gaseous SBr⁻ (singlet, anion of: sulfur monobromide) was studied in ωB97X-D3(BJ), where its S-Br distance equals 2.232 Å.